First-principles data

Within DFT-PBE, Lu₂NiSn₆ (Cmmm, orthorhombic) is found to have a G of 36 GPa and an elastic modulus (E) of 91 GPa.

Within DFT (r2SCAN), As₂O₅Si (I-4, tetragonal) is found to have a density ρ of 1.71 g/cm^3 and an energy relative to the most stable decomposition products of 72 meV per atom.

RbS₄Tl₂V (I-42m, tetragonal) was studied in DFT-PBE, where its formation enthalpy equals -0.8 eV per atom.

CoCuF₃ (R-3c, rhombohedral) was studied in r²SCAN+U, where its V/N equals 12 A^3/atom.

Within r²SCAN+rVV10, 3R-CCl₂Lu₂ is found to have a density ρ of 7.18 g/cm^3, an energy relative to the most stable decomposition products of -51 meV per atom and a cohesive energy of the solid of 5.78 eV per atom.

Within DFT (r2SCAN), Cu₃Sr (P-62m, hexagonal) is found to have a density ρ of 5.54 g/cm^3, an energy relative to the most stable decomposition products of 88 meV per atom, a cohesive energy of the solid of 3.34 eV per atom and a Fermi-level density of states of 0.50 per eV per atom.

Within r²SCAN+U+rVV10, Br₆MnMo (P312, trigonal) is found to have a maximum on-site magnetic moment of 4.32 μB, a saturation magnetic polarisation Js of 0.37 T, a magnitude of the spin polarisation of the Fermi-level density of states of 100 % and a min(E_non-FM) − EFM of 26 meV per magnetic atom.

Ag₂O₄Pd (P4₂/mmc, tetragonal) (without spin polarization) was studied in DFT-PBE, where its V/N equals 13 A^3/atom.

C₄OsSc₄ (Pmmm, orthorhombic) was studied in DFT (r2SCAN), where its density ρ equals 5.90 g/cm^3, its energy relative to the most stable decomposition products equals 138 meV per atom, its cohesive energy of the solid equals 6.52 eV per atom and its Fermi-level density of states equals 0.50 per eV per atom.

Within DFT-PBE, RuSi₃Sr (I4mm, tetragonal) is found to have a density ρ of 4.93 g/cm^3, an energy relative to the most stable decomposition products of 76 meV per atom, a cohesive energy of the solid of 4.85 eV per atom and a Fermi-level density of states of 0.44 per eV per atom.

Bi₂O₄Pb (C2/m, monoclinic) was studied in r²SCAN+rVV10, where its V/N equals 18 A^3/atom.

Within hybrid DFT (HSE06), Bi₂I₃Ir (C2/m, monoclinic) is found to have a calculated VBM–CBM gap of 0.5 eV.

Within r²SCAN+U, Co₂K₂O₅ (R32, rhombohedral) is found to have a maximum on-site magnetic moment of 2.79 μB, a saturation magnetic polarisation Js of 0.00 T and a min(E_non-FM) − EFM of -439.9 meV per magnetic atom.

Ca₁₂La (I4/m, tetragonal) was studied in DFT-PBE, where its density ρ equals 1.89 g/cm^3, its energy relative to the most stable decomposition products equals 31 meV per atom, its cohesive energy of the solid equals 2.06 eV per atom and its Fermi-level density of states equals 1.62 per eV per atom.

Within r²SCAN+rVV10, FeS (Imm2) is found to have a formation enthalpy of -0.5 eV per atom. As measured, FeS (α, P-62c) has a formation enthalpy of -100 kJ/mol, or -0.5182 eV/atom (298 K).

Within r²SCAN+rVV10, Br₆K₂Os (P2₁/c, monoclinic) is found to have a maximum on-site magnetic moment of 1.27 μB, a saturation magnetic polarisation Js of 0.00 T and a min(E_non-FM) − EFM of -6 meV per magnetic atom.

BaOTeZn (P3m1, trigonal) was studied in hybrid DFT (HSE06), where its calculated VBM–CBM gap equals 2.8 eV.

Cu2PtBr6 (P-31m) was studied in r²SCAN+rVV10, where its formation enthalpy equals -0.3 eV per atom.

Within DFT (r2SCAN), Cs₂K₃O₄Tl (P2₁/m, monoclinic) is found to have a V/N of 23 A^3/atom.

Ba₂O₆PbW (R-3, rhombohedral) was studied in HSEsol, where its formation enthalpy equals -2.4 eV per atom.

Within r²SCAN+rVV10, AlAuPo₄Zn₂ (I-4, tetragonal) is found to have a formation enthalpy of -0.2 eV per atom.

Within DFT (r2SCAN), EuGe₂Ir (Cmcm, orthorhombic) is found to have a V/N of 20 A^3/atom.

Within hybrid DFT (HSE06), F₆Rb₂Si (P-3m1, trigonal) is found to have a calculated VBM–CBM gap of 9.3 eV.

BrH₂Y (P2₁/m, monoclinic) was studied in r²SCAN+rVV10, where its formation enthalpy equals -1.2 eV per atom.